Crystal, Symmetry, System, Functional, Result
MnIr5 intermetallic, "P2/m, #10", "(100) surface plane, terminated by half a plane of Mn, with Ir beneath", r2SCAN, atom-projected moment m of the Mn atoms closest to the surface 4.06 μ_B
CaFe4Al8 intermetallic, "I4/mmm, #139", "(110) surface plane, terminated by half a plane of CaFe2, with 2 Al beneath", r2SCAN, atom-projected moment m of the Fe atoms closest to the surface 2.74 μ_B
(010)-oriented Co2F2O3Te surface, "Pnma, #62", "terminated by half a plane of TeO, with O beneath", r2SCAN+U, atom-projected moment m of the Co atoms closest to the surface 2.56 μ_B
europium nickel silicide (EuNiSi2), "Cmcm, #63", "(001) surface plane, EuNiSi2-terminated, with EuNiSi2 beneath", r2SCAN, atom-projected moment m of the Eu atoms closest to the surface 6.79 μ_B
Fe5(PO4)4, P-1, "(01-1) surface, ending in FeO over O", r2SCAN+U, atom-projected moment m of the Fe atoms closest to the surface 3.25 μ_B
MnB4, Pnnm, "(101) surface, ending in B over B and Mn", r2SCAN, atom-projected moment m of the Mn atoms closest to the surface 0.54 μ_B
UP2S7, Fddd, "(111) surface, ending in 2 S over S", r2SCAN+rVV10, atom-projected moment m of the U atoms closest to the surface 1.04 μ_B
gadolinium molybdenum oxide (GdMoO4), "I4_1/amd, #141", "(110) surface plane, terminated by 2 O, with GdMo beneath", r2SCAN+U, atom-projected moment m of the Gd atoms closest to the surface 6.84 μ_B; atom-projected moment m of the Mo atoms closest to the surface 0.41 μ_B